Calculated properties

| crystal | space group | system | measured | functional | remark | conduction band minimum below the vacuum level [eV] |
|---|---|---|---|---|---|---|
| Cs2YbCl4 (cesium ytterbium chloride) | I4/mmm | (100) surface plane, 5.3 Å thick layer | - | HISS | - | 1.1 |
| Bi2Se2Te | - | S substituting for Se (3-fold site) in a sheet, 25% S | - | r2SCAN+D4 | doubtful | 4.4 |
| (010)-oriented In2B2PAs3 surface | Cm | 3.7 Å thick layer | - | PBEsol | - | 4.1 |
| Ga4AlPSb4 | Imm2 | (100) surface, 8.5 Å film | - | optPBE-vdW | - | 4.4 |
| (100)-oriented La2GeS5 surface | Pbam | 7.7 Å thick layer | - | HSE12 | - | 5.2 |
| Ge3O4 | - | thin (010)-oriented layer, around 12 Å in thickness | - | PBEsol | - | 4.1 |
| CuI (cuprous iodide) | P-3m1 | two-dimensional (2D) nanosheet, N = 3 layers | CuI (F-43m): electron affinity = 3 eV | v2-sregTM | - | 2.9 |
| HfTiS4 (hafnium titanium sulfide) | C2/m | two-dimensional (2D) nanosheet, N = 4 layers | - | r2SCAN+rVV10 | - | 5.8 |
| CuV2O6 (copper metavanadate) | P-1 | (110) surface plane, 6.4 Å thick layer | - | HISS | - | 5.0 |
| PbSnTe2 | R3m | (11-20) surface, 4.4 Å film | - | r2SCAN | - | 4.0 |
| Rb2TiBr4I2 | C2/m | (110) surface, 12.4 Å film | - | HSE06 | - | 4.2 |
| CaAg2SnS4 (calcium silver tin sulfide) | I-42m | (100) surface plane, 6.1 Å thick layer | - | optB88-vdW | - | 4.1 |
| (100)-oriented GeSi3 surface | Pmmn | 11.7 Å slab, dangling bonds saturated with H | - | PBEsol | - | 3.7 |
| BaZnCl4 | Pbcn | (001) surface, 10.2 Å film | - | r2SCAN | - | 2.5 |
| RbScS2 (rubidium scandium sulfide) | R-3m | (11-20) surface plane, 9.5 Å thick layer | - | LDA | - | 3.0 |
| (100)-oriented BeCN2 surface | I-4m2 | 8.9 Å thick layer | - | r2SCAN | - | 1.9 |
| (10-10)-oriented Na3Ba3As2Bi surface | P-62m | 14.2 Å thick layer | - | HISS+SOC | - | 1.5 |
| Fr2SnI4 (francium tin iodide) | I4/mmm | (100) surface plane, 12.3 Å thick layer | - | MS0 | - | 3.3 |
| ZnO (zinc(II) oxide) | Pnma | (001) surface plane, 13.0 Å thick layer | ZnO (P63mc): electron affinity = 4.3 eV (n-type) | HSE06 | - | 3.7 |
| SrNi2ZnF8 | Cmmm | (100) surface, 10.2 Å film | - | r2SCAN | - | 5.4 |
| BaPbCl4 (barium lead chloride) | P4/mmm | (101) surface plane, 4.1 Å thick layer | - | rSCAN | - | 3.7 |
| h-boron nitride | - | two-dimensional (2D) nanosheet, N = 5 layers | BN (cubic, F-43m): electron affinity = -0.3 eV | r2SCAN | - | 1.2 |
| CuTeSeCl | P21/c | two-dimensional (2D) nanosheet, 1-layer slab | - | HSE06+D3 | - | 3.8 |
| (110)-oriented Pb4GeTe5 surface | I4 | 14.2 Å thick layer | - | HISS | - | 3.3 |
| (010)-oriented Sn2GeSi surface | P21/m | 8.6 Å slab, dangling bonds saturated with H | - | HSE06 | - | 3.2 |
| Mo2Se3Te | - | sulfur on the selenium site (S_Se) (site 2 of 3) in a sheet, sublattice concentration 1/18 | - | PBEsol | doubtful | 4.0 |
| BaSr2O3 | Immm | (100) surface, 5.5 Å film | - | r2SCAN+D4 | - | 1.4 |
| (010)-oriented β-CdUO4 surface | - | 10.6 Å thick layer | - | HSEsol | - | 4.0 |
| Hf2S3Se | P-3m1 | two-dimensional (2D) nanosheet, N = 2 layers | - | HSEsol | - | 5.2 |
| KAuTe2 (potassium gold telluride) | P4/mbm | (100) surface plane, 12.1 Å thick layer | - | PBEsol | - | 4.2 |
| Zr2TiS3Se3 | Cm | sheet, 1 layer | - | r2SCAN+rVV10+SOC | - | 5.5 |
| TiCl2 | R3m | sheet, 2 layers | - | HSE06+D3(BJ) | - | 3.2 |